First-principles data

La3SnSb2 [Immm] | r2SCAN+SOC | E_form -1.25 eV atom⁻¹
CoAg2Cu [Pmm2] | GGA-PBEsol | E_form 0.34 eV atom⁻¹